Computed values

the gas-phase reaction Al(CH2CHCH2)(C2H5)2 → Al(CH2CHCH2)(C2H5) + C2H5 was studied in rev-vdW-DF2//PBE0-D3(BJ) (remark: not checked against measurements), where its 298 K enthalpy of reaction equals 284.2 kJ/mol.
Within optB88-vdW//PBE0-D3(BJ), the gas-phase reaction CH3CH(CH3)NCCHNC(CH3)CH3 → CH3C(CH3)NCHCN + CH3CHCH3 (remark: not checked against measurements) is found to have a 298 K enthalpy of reaction of 182.3 kJ/mol.